First-principles data

formula	symmetry	system	functional	remark	result
the reaction CHCCHCHCC* → CHCCH* + CHCC* on Si-terminated PtSi(011) (axes b < a < c)	-	-	rev-vdW-DF2	this method missed its lab check	energy barrier for the surface reaction from the adsorbed initial state 2.23 eV
exchange reaction Rh(CH2CHCH2)3(g) + SiH2I2(g) → Rh(CH2CHCH2)2I(g) + SiH2ICH2CHCH2(g)	-	-	ωB97X-D3(BJ)	-	r_Rh–I (new bond in product 1) 2.64 angstrom; Mayer bond index for the Rh-I bond formed in the first product 0.83; Hirshfeld partial charge on the Rh atom of the first product 0.30 e; newly formed Si–C bond distance in product 2 1.87 angstrom; Mayer bond order (MBO) of the newly formed Si–C bond in the second product 1.06; Hirshfeld charge on Si in the second product 0.29 e
amorphous multicomponent oxide with In, Ga and Zn cations in a mole ratio of 1:1:2	-	O atom (bonded to 1 In and 2 Zn; 2.76 Å from the defect) at interstitial H (charge +1; as a hydroxyl; nearest metals Zn at 2.3 Å, Zn at 2.6 Å, Zn at 2.6 Å, In at 2.7 Å and In at 2.8 Å)	DFT-r2SCAN	not checked against measurements; a learned potential made the glass; without the cell's charged background, about 0.2 eV higher per unit of positive charge; with the core hole its sign may differ	O 1s BE shift (initial state only) vs. mean O BE of the defect-free film -0.50 eV; initial-state O 1s core-level binding energy shift relative to the same atom in the defect-free structure -0.03 eV
gas-phase dissociative electron attachment e⁻ + HNEtMe → NEtMe⁻ + H	-	parent molecule: ethylmethylamine	PBE0-D3(BJ)//ωB97X-D3(BJ)	not checked against measurements	thermodynamic threshold (T = 0 K) 3.28 eV
the reaction Mo(CO)6(g) + 2 SiH3N(CH3)2(g) → MoSi2(s) + 2 HN(CH3)2(g) + 6 CO(g) + 2 H2(g)	-	-	optB88-vdW//rev-vdW-DF2	this method missed its lab check, putting depositions too far uphill	ΔE_rxn (electronic) 4.29 eV; reaction free energy at 200 °C with each gas at 1 bar -0.37 eV; reaction free energy at 300 °C with each gas at 1 bar -1.28 eV; reaction free energy at 400 °C with each gas at 1 bar -2.18 eV
amorphous solid Mo65O35	-	prepared by melt quenching, static atoms	PBEsol + Kubo-Greenwood	the same calculation in r2SCAN missed its lab check on glasses; a learned potential made the glass	ρ_res 208 micro-ohm cm
a 5-atom Pt cluster on bare β-Si3N4(0001)	-	lowest form found, unreacted with the surface	r²SCAN+rVV10	this method missed its lab check; the surface is metastable, as it has a lower form	energy per atom to break the cluster up completely into isolated adatoms on the surface 0.03 eV; detachment energy of one atom to an isolated adatom -0.27 eV; formation energy per metal atom (reference: bulk metal) 0.49 eV; Eb = (E_slab + n E_atom − E_cluster/slab)/n 5.62 eV; energy to split into supported clusters of 3 and 2 atoms -1.16 eV
gaseous SiMe(SiH3)	-	name: methyl(silyl)silicon	binary-encounter-Bethe (BEB) theory on Hartree-Fock orbitals with an ωB97M-V threshold	not checked against measurements	Maxwellian-averaged ionization rate coefficient at an electron temperature of 2 eV 7.4e-16 m³/s; Maxwellian-averaged ionization rate coefficient at an electron temperature of 3 eV 4.4e-15 m³/s; Maxwellian-averaged ionization rate coefficient at an electron temperature of 5 eV 2.3e-14 m³/s; Maxwellian-averaged ionization rate coefficient at an electron temperature of 10 eV 9.8e-14 m³/s
wurtzite ZnO, 180° DW, (11-20) wall plane, V_O at the wall	-	wall: armchair IDB, defect charge: +2, wall area per defect: 116 Å²	r²SCAN on r²SCAN+rVV10 geometries	not checked against measurements; uncorrected for its images' field, which can attract the wall	defect binding energy at the domain wall, where positive values favor binding 0.175 eV; magnitude of ΔE between the domains on either side of the wall 0.000 eV
zirconium trialuminide(110) surface	I4/mmm	outer planes as cut: Al4/Al2Zr2/Al4/Al2Zr2 at depths of 0.0/1.4/2.8/4.3 Å, axes: 4.0 × 4.0 × 17.3 Å	rev-vdW-DF2	not checked against measurements	surface energy γ (at mid-range chemical potentials) 1.42 J m⁻²; surface energy γ (Al-poor limit) 1.54 J m⁻²; surface energy γ (Al-rich limit) 1.30 J m⁻²
amorphous Al2O3 film on amorphous SiO2	-	O atom (bonded to 1 Si at 1.64 Å and 1 Al at 1.68 Å with an angle of 129°; 3.5 Å from the defect's centre; 0.7 Å into the amorphous SiO2 from the interface) at interstitial H (charge +1; 1.5 Å into the amorphous SiO2 from the interface) in a stack	HSE06 ΔSCF	atoms' shifts narrowly missed their lab check; one small model of the interface; includes a wider rearrangement of the stack; not converged with the cell's size	O 1s core-level shift (CLS) referenced to the same atom in the defect-free cell 0.07 eV
amorphous oxide of In and Zn in the atomic ratio 1:5	-	Zn atom (neighbours O at 1.92, 1.93, 1.93 and 1.99 Å; nearest metal Zn at 3.12 Å; 2.47 Å from the defect) at interstitial H (charge +1; as a hydroxyl; nearest metals Zn at 2.5 Å, Zn at 2.5 Å, Zn at 2.5 Å, Zn at 2.6 Å and Zn at 2.7 Å)	DFT-r2SCAN	not checked against measurements; a learned potential made the glass; without the cell's charged background, about 0.2 eV higher per unit of positive charge; with the core hole its sign may differ	Zn 1s BE shift (initial state only) vs. mean Zn BE of the defect-free film -0.14 eV; initial-state Zn 1s core-level binding energy shift relative to the same atom in the defect-free structure 0.46 eV